First-principles data

formula  space group  case  functional  result
TiNbSb(100) surface  P4/nmm  d_slab = 8.8 Å  optB86b-vdW  calculated band gap 0.00 eV
Al₅P₃As₂(010) surface  Cm  d_slab = 3.9 Å  HISS  ionization potential 6.66 eV
scandium oxyfluoride  Pnma  sulfur-on-oxygen substitution (S_O), 1 out of 16  r2SCAN  substitution energy 4.84 eV
Ti3IrRh2  P4/mmm  (110) surface, 8.2 Å film  HISS  density of states within about 0.2 eV of the Fermi level 0.431 states/eV per atom
Ga₃Al₄N₇  R3̄m  indium-on-gallium substitution (In_Ga) (site 1 of 2), doped with 11.1% indium  r2SCAN+D3(BJ)-ATM  calculated widest gap near the Fermi level 3.204 eV; calculated gap between filled and empty levels 3.204 eV
CuAl₆  I4/mmm  cobalt-on-copper substitution (Co_Cu), 1 out of 5  SOGGA11  substitution energy -0.79 eV
Mg₂LaInSi(100) surface  I4mm  d_slab = 8.8 Å  PBEsol  surface energy 1.10 J/m²
SrAg₂Te₂(100) surface  I4/mmm  d_slab = 8.4 Å  HLE17  ionization potential 5.15 eV